Simulation summary

Formula  Space group  System  Functional  Remark  Result
C–F pair (neutral atoms, isolated)  -  lowest electronic state found, head-on collision, by centre-of-mass energy  scalar-relativistic PBE0  not checked against measurements  classical turning point at 1 eV 0.928 Å; classical turning point at 3 eV 0.898 Å; classical turning point at 10 eV 0.826 Å; classical turning point at 30 eV 0.714 Å; classical turning point at 100 eV 0.557 Å; classical turning point at 300 eV 0.4005 Å
MgO  Fm-3m  Ni on Mg's site, charge +2, no free-carrier scattering  HSE06 (partly with r2SCAN force constants) + T-matrix and Boltzmann transport  the same calculation in r2SCAN missed its lab check on dopants that give free carriers; the defect's scattering is probably a little low  lattice contribution to the thermal conductivity at 300 K with 1 × 10¹⁷ defects per cm³ 54.8 W/m·K; phononic thermal conductivity at 300 K with 1 × 10¹⁸ defects per cubic centimeter 54.7 W/m·K; lattice thermal conductivity κl (300 K, 1e19 defects/cm³) 53.4 W/m·K; phononic thermal conductivity at 300 K with 1 × 10²⁰ defects per cubic centimeter 45.2 W/m·K; κL at 300 K with 1 × 10²¹ defects/cm³ 26.4 W/m·K